Within PET-OMat-S+D3(BJ) (machine-learned potential), In2AlSbAs2 (P3m1, trigonal) (biaxial ε∥ = -1.6%, (0001) plane) is found to have a strain energy per atom of 4.505 meV atom⁻¹ and an avg. in-plane stress (+ = tension) of -1.603 GPa.
Within PBEsol, M'-LuTaO4 (P2/c) (+2% biaxial strain in the (001) plane) is found to have a longest Lu–neighbour distance in the first coordination sphere of 2.650 Å and a strain along the (001) plane normal of -1.192 %.
Within PBE, MoSSe (P-6m2, hexagonal) is found to have a CBM effective mass of 0.64 m_e.
Within PET-OMat-S (machine-learned potential), Co4InTl (P-6m2) is found to have an enthalpy of formation of 0.46 eV atom⁻¹.